DFT results

GGA-PBEsol predicts that Ta4Mo2C3 (P3m1) (on the lattice of Ta4Cr2C3) has a Hill-averaged shear modulus G_H of 182.4 GPa, a Young's modulus (Voigt–Reuss–Hill average) of 469.5 GPa, an elastic stiffness constant C11 of 625.0 GPa, an elastic stiffness constant C12 of 212.3 GPa, an elastic stiffness constant C13 of 242.8 GPa and an elastic stiffness constant C33 of 662.3 GPa.
GGA-PBEsol gives hexagonal SnInCu2Ni2 (P-6m2, hexagonal) a DOS within ~0.2 eV of E_F of 0.344 states/eV per atom, a Hill-averaged shear modulus G_H of 24.45 GPa, a Young's modulus (Voigt–Reuss–Hill average) of 69.41 GPa, an elastic stiffness constant C11 of 195.9 GPa, an elastic stiffness constant C12 of 183.6 GPa and an elastic stiffness constant C13 of 62.91 GPa.